[DFT-r2SCAN] monoclinic ZnZrNb2O8 (P2): modulus of rigidity (G) = 55 GPa, E = 149 GPa
[r²SCANh] triclinic Cd8Ga7SbP8S8 (P1): enthalpy of formation = -0.57 eV atom⁻¹
[DFT-r2SCAN] hexagonal SmNiP (P63/mmc), (10-13) facet, treated as non-magnetic: surface energy σ = 1.53 J/m²
[r²SCAN+rVV10] cubic Pr3AsBr3 (I4132), neutral vacancy on the Br sublattice (V_Br), Br-rich chemical potentials: formation energy E_f = 4.11 eV